DFT results

DD-PBE0 on r2SCAN+rVV10 geometries predicts that orthorhombic strontium cerium oxide has a theoretical band gap of 4.34 eV.
HSE06 on r2SCAN geometries predicts that the coherent twin boundary on (111) in InP (F-43m) (a rotation twin, with 10×10²⁰ free electrons per cm³) (remark: not checked against measurements; the cell has little or no gap) has a fault energy of 8.4 mJ/m².
HSE06 on r2SCAN geometries predicts that P-doped 4H-SiC (P6₃mc, 3.0×10²¹ cm⁻³, 6.25% of C sites substituted) (ordered neutral h-site dopants, 4 Si neighbors, undoped-host lattice (r2SCAN), site sym. 3m, w/o SOC) (remark: not checked against measurements; another form is close in energy, and other methods may prefer it; its carriers are neither clearly free nor bound) has a shift on doping of the lowest level into which the valence band edge splits of -0.439 eV, a spectral weight of the lowest level into which the valence band edge splits of 32 %, a shift on doping of the second-lowest level into which the valence band edge splits of 0.356 eV and a spectral weight of the second-lowest level into which the valence band edge splits of 62 %.
HSE06-D3(BJ)//r2SCAN+rVV10 gives the reaction Ru(tmm)(CO)3 → Ru(tmm)(CO)2* + CO (Ru(tmm)(CO)3 = tricarbonyl(trimethylenemethane)ruthenium) at a full inhibitor layer of (dimethylamino)trimethylsilane (bound by SiMe3(NMe2) + H* → SiC3H9* + C2H7N; 2.8 per nm²) on amorphous SiO2 with 4.1 OH per nm² (1.45 nm² cell) (remark: not checked against measurements; from a constrained structure, not a true saddle; one patch of a glass that a learned potential made; the slab has a lower form) a transition-state energy (relative to the separated reactants) of 2.90 eV, an activation barrier (from the adsorbed state) of 3.47 eV and a shift of the transition-state energy by the inhibitor (inhibited less uninhibited surface, each at its best site) of 1.96 eV.